Simulation summary

Formula  Space group  System  Functional  Remark  Result
a 4-atom Bi cluster on bare MgO(100)  -  lowest form found, unreacted with the surface  r²SCAN+rVV10  this method missed its lab check  cluster binding energy per atom vs. separated adatoms on the surface (positive = bound) 1.76 eV; energy cost of splitting off one atom as an isolated adatom 2.76 eV; Eb/n relative to isolated gas-phase atoms (positive = bound) 2.16 eV; dissociation energy into adsorbed 2-atom and 2-atom clusters 2.84 eV
Al(CH3CH(CH2)CH3)3 adsorbed on Al/Ru-terminated RuAl(110)  -  -  r²SCAN+rVV10//rev-vdW-DF2  the same calculation in rev-vdW-DF2 missed its lab check; the slab's lower magnetic state isn't used  E_ads (negative if bound) -3.06 eV; energy of formation from Al(s), CH4(g) and H2(g) 5.71 eV
AlN  -  Ru_Al, charge -1, spin 1, about C3v symmetry, nucleus: Al with 4 N at 1.82 to 1.90 Å, 3.15 Å from the atom with the most spin, mean of 6 alike  r²SCAN on HSE06 geometries  the ground state is unsure; the isotropic part lacks core polarization  ²⁷Al Fermi contact coupling A_iso 6.27 MHz; ²⁷Al anisotropic hyperfine constant b (A∥ = a + 2b) -0.61 MHz
the first transition state in the aqueous cleavage of the In-O bond of In(OH)2(H2O)-OSn(OH)3 (a cluster model of an oxide of In, Ga, Zn or Sn, such as IGZO or ITO) by HF  -  3 further explicit waters, etchant at 1 mol/L, a path on which the metal first binds the new group; at this point: In-F forms and 2 H transfers  B3LYP-D4/C-PCM  -  d(In–O) for the bond to the leaving group 2.174 Å; imag. freq. (abs. value) 109 cm^-1; In···F distance for the bond being formed 2.755 Å; entering group–reaction centre–leaving group angle 70 °
hexafluorobutadiene adsorbed on Ge(100)-(2×1), with one OH and one H on each dimer, and every OH on the same side of the row  -  coverage 0.78 per nm², intact  r²SCAN+rVV10  at best metastable, as a reacted form is lower in r2SCAN+rVV10  deformation energy of the surface 0.04 eV; adsorbate preparation energy 0.01 eV; adsorbate-slab interaction energy, excluding deformation energies -0.50 eV; adsorption energy contribution from nonlocal vdW correlation -0.26 eV
the aqueous cleavage of the Ge-Ge bond of Ge(OH)2F-GeH3 (a cluster model of germanium) by HF2⁻  -  3 further explicit waters, etchant at 1 mol/L, associative path  r²SCAN-D4/SMD//B3LYP-D4  this method missed its lab check  reactant-complex free energy at 25 °C, referenced to the free reactants 12.4 kJ/mol; ΔG for forming the first intermediate, an adduct, from the separate reactants at 25 °C 0.8 kJ/mol; TS2 free energy at 25 °C referenced to infinitely separated reactants (Ge-F bond forming, 2 H transfers) 55.1 kJ/mol; ΔG of the second intermediate vs. separated reactants (adduct, 25 °C) 20.1 kJ/mol; Gibbs free energy of TS3 relative to separated reactants (Ge–Ge cleavage, 25 °C) 118.3 kJ/mol; INT3 free energy at 25 °C referenced to infinitely separated reactants (after bond scission, with a new group on the reaction center) 102.0 kJ/mol
cluster of 5 Ag atoms on α-cristobalite SiO2(101) terminated by 2.4 OSi(CH3)3 and 2.4 OH groups per square nanometer  -  lowest form found, unreacted with the surface  r²SCAN+rVV10  this method missed its lab check; an atom lies within the surface; may include a change of the surface itself; the program warned about an electronic state; the flat form isn't level  cluster binding energy per atom vs. separated adatoms on the surface (positive = bound) 1.22 eV; energy cost of splitting off one atom as an isolated adatom 1.43 eV
gaseous W(NH3)  -  name: amminetungsten  binary-encounter-Bethe (BEB) theory on G0W0 levels//ωB97X-D3(BJ)  not checked against measurements  total electron-impact ionization cross section at 50 eV 13.2 Å²; total electron-impact ionization cross section at 70 eV 12.8 Å²; total electron-impact ionization cross section at 100 eV 11.7 Å²; total electron-impact ionization cross section at 200 eV 8.71 Å²; total electron-impact ionization cross section at 500 eV 4.91 Å²; total electron-impact ionization cross section at 1000 eV 2.93 Å²
amorphous GaZnO_x (Ga/Zn = 1/2)  -  Ga atom (bonded to 5 O; 3.75 Å from the defect) at an O vacancy (charge 0; the missing O was bonded to 4 Zn; nearest metals Zn at 1.4 Å, Zn at 1.4 Å, Zn at 1.7 Å, Zn at 3.1 Å and Zn at 3.4 Å)  r2SCAN  such values missed their lab check; a learned potential made the glass  C_Q(⁷¹Ga) 21.6 MHz; electric-field-gradient (EFG) asymmetry η 0.53
uncharged aqueous species [Sn(H2PO4)2(OH)2(H2O)2]  -  octahedral, singlet, ligand bound by 2 phosphoryl O, protonated at phosphoryl O ×4; ligand, in any protonation state: phosphate  ωB97M-V/SMD//B3LYP-D4 with no outer waters  -  net atomic charge of tin from intrinsic atomic orbitals 1.99 e; avg. IAO charge on a bound H2PO4 ligand -0.67 e; average IAO charge per water ligand 0.17 e; mean IAO partial charge on the OH ligands -0.50 e; most positive IAO partial charge among the hydrogen atoms 0.452 e
the reaction cod* + O* → cyclo[CH2CH2CHCHCH2CHCHCH]* + OH* on Rh(100)  -  cod: 1,5-cyclooctadiene  optB88-vdW//rev-vdW-DF2  the same calculation in rev-vdW-DF2 missed its lab check; a lower path, on which other bonds change too, may exist  activation energy relative to the separately adsorbed reactants 1.18 eV
zircon (ZrSiO4)  -  (V_O–F_O) defect complex, charge 0, spin 1/2, about Cs symmetry, nucleus: F with 2 Zr at 2.09 to 2.28 Å and 1 Si at 2.33 Å, part of the defect, 2.33 Å from the atom with the most spin  PBEsol on HSE06 geometries  this charge is never the stable one  N↑ − N↓ in the atom's Voronoi cell 0.051 electrons
Si3N4  -  primary Si recoil, β-Si3N4 structure, bonded to 4 N, 182-atom cell at 0 K, kicked about 3° off [0001], 31° from pointing at a bonded neighbour, on a line that passes 0.1 Å from the Si atom 2.9 Å ahead  r²SCAN molecular dynamics  -  maximum PKA displacement at a recoil energy of 11.9 eV 1.07 Å; maximum PKA displacement at a recoil energy of 17.2 eV 1.54 Å; maximum PKA displacement at a recoil energy of 20.6 eV 1.75 Å; maximum PKA displacement at a recoil energy of 24.8 eV 1.97 Å; maximum PKA displacement at a recoil energy of 29.7 eV 2.12 Å; maximum PKA displacement at a recoil energy of 35.7 eV 2.21 Å
reaction Ru(acac)2(CO)2* → Ru(acac)(CO)2* + acac* on Ru(0001) precovered with 5.7 CO per nm²  -  1.59 nm² cell, acac: acetylacetonate  RPBE//rev-vdW-DF2  a lower path may have been missed; any barrier to entering the layer is left out; DFT didn't follow the whole path  energy of the activated complex relative to the reactant in the gas phase 2.85 eV
monoclinic ZrO2  P21/c  Mn_Zr, charge -2, spin 5/2, about C1 symmetry, nucleus: O with 3 Zr at 2.11 to 2.20 Å and 1 Mn at 2.23 Å, 2.23 Å from the atom with the most spin, mean of 2 alike  DD-PBE0 on HSE06 geometries  -  ¹⁷O A_iso -6.04 MHz; anisotropic ¹⁷O hyperfine coupling constant b (A∥ = a + 2b) -0.92 MHz; nuclear quadrupole coupling constant of ¹⁷O -0.67 MHz; N↑ − N↓ in the atom's Voronoi cell 0.036 electrons
a 6-layer stack of WS2 in AbA BcB AbA CaC BcB CaC stacking  -  sites lettered from the bottom, anions in capitals  r²SCAN+rVV10  not checked against measurements  average electrostatic potential at the atoms of layer 2 relative to those of layer 1 (layers numbered from the bottom) -45.9 mV; interlayer charge transfer (electrons moving from layer 1 up to layer 2) 1.65 ×10¹² cm⁻²; average electrostatic potential at the atoms of layer 3 relative to those of layer 2 (layers numbered from the bottom) 54.9 mV; interlayer charge transfer (electrons moving from layer 2 up to layer 3) -1.71 ×10¹² cm⁻²; average electrostatic potential at the atoms of layer 4 relative to those of layer 3 (layers numbered from the bottom) 55.2 mV; interlayer charge transfer (electrons moving from layer 3 up to layer 4) -1.70 ×10¹² cm⁻²
free-standing 6-cation-layer (100) slab of body-centred tetragonal P42/mnm GaN  -  indexed on a 5.5 × 5.5 × 3.2 Å cell, 2×1 cell, with 4 H2O taken up on each face per 35 Å² cell  r²SCAN+rVV10  not checked against measurements  ⟨dM–OH⟩ for 1-coordinate surface OH 1.88 Å; average Bader charge per surface OH with 1 cation neighbor -0.69 e
Ni(CH2CHCH2)2/NiAl(100) (Al-terminated)  -  -  optB88-vdW//rev-vdW-DF2  the same calculation in rev-vdW-DF2 missed its lab check on binding energies  adsorption free energy in the harmonic approximation at 200 °C and 10 Pa -2.34 eV; adsorption free energy in the harmonic approximation at 300 °C and 10 Pa -2.04 eV; adsorption free energy in the harmonic approximation at 400 °C and 10 Pa -1.74 eV
a shorted capacitor of wurtzite Al0.67Sc0.33N (0001) between Mo(110) electrodes  -  8 cation planes thick, ordered alloy with zigzag chains of the rarer cation, bcc Mo strained to fit the film, single domain, with 1/3 F added for each outermost cation at its top interface, polarized toward the top interface, at the interface that the polarization points toward  r²SCAN+rVV10  not checked against measurements  2D density of F(film)···Mo(electrode) close contacts 7.2 per nm²; length of the shortest contact between fluorine in the film and molybdenum in the electrode 2.13 Å; average length of interfacial contacts between F atoms of the film and Mo atoms of the electrode 2.22 Å; 2D density of Sc(film)···Mo(electrode) close contacts 12.1 per nm²; length of the shortest contact between scandium in the film and molybdenum in the electrode 2.85 Å; average length of interfacial contacts between Sc atoms of the film and Mo atoms of the electrode 3.54 Å
amorphous InGaO_x (In/Ga = 1/1)  -  In atom (with a share of the trapped electrons; neighbours O at 2.05, 2.10 and 2.13 Å; nearest metal In at 2.75 Å; 1.56 Å from the defect) at an O vacancy with one H 2.5 Å away (charge -1; as H on metal; the missing O was bonded to 3 In; the metals nearest to the vacant site are In at 1.6 Å, In at 1.9 Å, In at 2.2 Å, Ga at 3.2 Å and In at 3.5 Å)  HSE06 ΔSCF on r²SCAN geometries  not checked against measurements; a learned potential made the glass; metals trap two of the electrons, and in HSE06 such forms are almost never as stable as charge +1; without the cell's charged background, about 0.2 eV higher per unit of positive charge  In 3d core-level binding energy shift relative to the In average in the defect-free film -0.58 eV
interstitial Ga in amorphous HfO2  -  mean over cells' lowest sites  r2SCAN  not checked against measurements; a learned potential made the glass; charge or spin leaves the guest in some cells  donor level (+/0) above Ev 3.50 eV
the aqueous cleavage of the Zr-O bond of ZrF3-OZr(OH)3 (a cluster model of ZrO2) by acid hydrolysis with H3O⁺  -  3 further explicit waters, etchant at 1 mol/L, hydrolysis  PBE0-D3(BJ)/SMD//B3LYP-D4  this method missed its lab check; the change with temperature is unreliable; the metal has fewer neighbors than in many solids, so may react far more easily than its film; the metal may hold too few waters; ωB97M-V's barriers on metals are below measured ones; forms with a further bridge, which can be much lower, were left out  log10 of the per-bond transition state theory rate in s⁻¹ at 80 °C in 1 M etchant 5.2; log10 of the per-bond transition state theory rate in s⁻¹ at 160 °C in 1 M etchant 6.7
As-terminated In0.5Ga0.5As(001)/Al2O3 heterostructure  -  As dangling bond (backed by one Al, one Ga and one In) with added OH (charge -1; spin moment 1 μB; 0.1 Å into the In0.5Ga0.5As from the interface; nearest its centre are H at 1.2 Å, O at 1.3 Å and Al at 1.7 Å) in a stack  PBEsol on HSE06 geometries  atoms' shifts narrowly missed their lab check; one small model of the interface; the alloy is an ordered stand-in; the passivant doesn't stay bonded at the defect; the defect has rebonded away from its first site  defect-induced initial-state Al 2p core-level shift for one atom 1.7 Å from the defect center -0.37 eV; defect-induced initial-state As 3d core-level shift for one atom 2.3 Å from the defect center -0.36 eV; defect-induced initial-state O 1s core-level shift for one atom 2.5 Å from the defect center -0.27 eV; defect-induced initial-state O 1s core-level shift for one atom 3.0 Å from the defect center -0.23 eV; defect-induced initial-state Ga 2p core-level shift for one atom 3.1 Å from the defect center -0.14 eV; defect-induced initial-state O 1s core-level shift for one atom 3.1 Å from the defect center -0.55 eV
uncharged aqueous species [Zr(C7H5O3)(OH)3(H2O)2]  -  distorted octahedral, singlet, ligand bound by 1 carboxyl O, protonated at phenolic O; ligand, in any protonation state: salicylate  B3LYP-D4/C-PCM with no outer waters  -  distance from the Zr center to the coordinated carboxyl oxygen 2.177 Å; d_min(Zr–OH) 1.990 Å; longest Zr–O(hydroxo) distance 1.999 Å; shortest Zr–O(aqua) bond length 2.347 Å; d_max(Zr–OH2) 2.357 Å
(01-12) surface of α-AlF3 at its pentacoordinate site  -  ligand transfer F* + B(CH3)3 → CH3* + BF(CH3)2, which hands CH3 to a top Al atom (originally bonded to 5 F), 1.92 nm² cell  rev-vdW-DF2//r²SCAN+rVV10  r2SCAN+rVV10 missed its lab check on barriers  forward activation barrier starting from the adsorbed reactant 0.66 eV; TS energy relative to separated reactants 0.11 eV; energy barrier of the back reaction from the adsorbed products 0.11 eV; Ea,overall (largest rise from any state to a later one, incl. desorption) 1.71 eV
ferroelectric orthorhombic HfO2  -  (H_i–C_O) defect complex, charge +1, at a 3-fold site of O, C1 symmetry, local vibrational mode: the 3rd highest of 4, a bend or wag of H across its bond to C  HSE06 at r²SCAN's lattice  -  harmonic frequency 898 cm^-1
hydroxylated α-Al2O3(0001), with 15.3 bridging OH per nm²  -  band of the O-H stretch of weakly hydrogen-bonded OH bonded to two Al (one mode per cell) at the reacting site after the step O-H* + MoOCl4 → O-MoOCl3* + HCl, 1.4 nm² cell  rev-vdW-DF2  the product may have lower forms  mean length of the bonds involved in the stretch 0.978 Å
polar orthorhombic (Pca21) ZrO2 with Ga on 6.25% of the cation sites and compensating vacancies on 1.56% of the O sites  -  (001) film at -3% biaxial strain, one quasi-random Zr30Ga2O63 cell, uniform polarization reversal through the tetragonal structure  PBEsol  the same calculation in r2SCAN+rVV10 missed its lab check; real films switch at far lower fields  homogeneous-switching coercive field from the path's steepest slope, forward 10.5 MV/cm; intrinsic coercive field for backward switching, from the steepest slope of the energy path 6.3 MV/cm
Si  -  (Te_Si–Ga_Si) defect complex, in its lowest form at each charge  DD-r²SCAN  -  lowest principal value of the force dipole tensor at defect charge q = 0 (positive when it dilates the crystal) 5.8 eV; P2 (q = 0), elastic dipole tensor eigenvalue with P1 ≤ P2 ≤ P3 (positive for expansion) 10.3 eV; largest principal value of the elastic dipole tensor in charge state 0 (positive for lattice expansion) 10.3 eV
amorphous InGaO_x (In/Ga = 1/2)  -  Ga atom (bonded to 5 O; 3.68 Å from the defect) at an O vacancy (charge +2; the missing O was bonded to 3 Ga; nearest metals Ga at 2.1 Å, Ga at 2.4 Å, Ga at 2.5 Å, In at 3.2 Å and Ga at 3.3 Å)  r2SCAN  such values missed their lab check; a learned potential made the glass  C_Q(⁷¹Ga) -18.9 MHz; electric-field-gradient (EFG) asymmetry η 0.54
H:Si0.5Ge0.5(100)-2×1 (two H per dimer, one on each atom)  -  reaction Si-H* + SiCl4 → Si-SiCl3* + HCl (ligand exchange on a hydrogen-ended surface), 1.22 nm² cell  ωB97M-V//r²SCAN+rVV10  not checked against measurements; one random arrangement of the alloy  surface reaction barrier from the adsorbed reactant, E_act 2.14 eV; transition state energy with respect to the isolated reactants 1.75 eV; reverse barrier height with respect to the products in their adsorbed state 1.52 eV; Ea,overall incl. desorption (largest energy increase from any state to a later one) 2.14 eV
the transition state in the aqueous cleavage of the Ge-Si bond of Ge(OH)-Si at a corner of a ten-atom cage cut from silicon and capped with H, as on a (111) face, with Si elsewhere (a cluster model of SiGe) by F⁻  -  3 further explicit waters, etchant at 1 mol/L, direct path with no adduct; at this point: Ge-F forms, Ge-Si breaks and H transfer  B3LYP-D4/C-PCM  -  d(Ge–Si) for the bond to the leaving group 4.131 Å; imag. freq. (abs. value) 1160 cm^-1; Ge···F distance for the bond being formed 1.843 Å; entering group–reaction centre–leaving group angle 145 °